Simulation summary

LaCr4C4 (space group I4/m)
functional: r2SCAN
largest on-site spin moment (sphere-integrated): 1.43 Bohr magnetons
energy change from the most favourable altermagnetic order to the most favourable competing order: -78 meV per magnetic atom

monoclinic NaFeAuI5 (space group #15)
functional: r2SCAN+U+rVV10
largest on-site spin moment (sphere-integrated): 3.80 Bohr magnetons